HSE06 predicts that ErZnAsO (space group No. 129) has a formation energy of -1.97 eV/atom. r²SCANh gives NaNbO3 (space group R3c) an ion-clamped dielectric constant of 4.47, a lowest optical phonon frequency at Γ of 103 cm⁻¹ and a top of the phonon spectrum at Γ with the LO–TO correction applied of 935 cm⁻¹.